DFT results

Calculations on the recoil ejection of H from the surface of H-Ge(110) with one Ge-H bond on each topmost Ge atom (individual trajectory of hydrogen recoiling perpendicularly outward from the very top of the slab, initial kinetic energy 3.397 eV, 1 H–Ge bond to the surface, 0 K, 1.36 nm² cell) with r2SCAN molecular dynamics yield a restoring force on the hydrogen atom at t = 2.21 fs of 2.46 eV/Å, a restoring force on the hydrogen atom at t = 4.99 fs of 2.19 eV/Å, a restoring force on the hydrogen atom at t = 8.91 fs of 0.85 eV/Å and a restoring force on the hydrogen atom at t = 14.12 fs of 0.39 eV/Å.